DFT results

DFT (LDA) run on Sn5SSe3Te (R3m, rhombohedral) finished: enthalpy of formation = -0.4 eV atom⁻¹
MACE-MPA-0 (machine-learned potential) run on Sn3C3Si2 (P3m1, trigonal) finished: enthalpy of formation = 0.7 eV atom⁻¹
hybrid DFT (HSE06) run on Ag2CdTiTe4 (I-42m, tetragonal) finished: enthalpy of formation = -0.4 eV atom⁻¹
SCAN run on Cu4ZnSn (F-43m) (remark: doubtful: it includes the strain energy of another functional's geometry) finished: enthalpy of formation = 0.0 eV atom⁻¹
DFT (LDA) run on PtNiGe2Si2 (R-3m, rhombohedral) (remark: doubtful: it includes the strain energy of another functional's geometry) finished: enthalpy of formation = -0.3 eV atom⁻¹
r2SCAN+D3(BJ)-ATM run on Sr3TaVO8 (R3m, rhombohedral) finished: enthalpy of formation = -3.2 eV atom⁻¹
DFT (LDA) run on rock salt aluminum phosphide finished: enthalpy of formation = -0.4 eV atom⁻¹ [measured: AlP (zincblende, F-43m): formation enthalpy = -164.4 kJ/mol (298.15 K)]
BEEF-vdW run on ZrTa2Si2 (P4/mbm, tetragonal) finished: enthalpy of formation = -0.6 eV atom⁻¹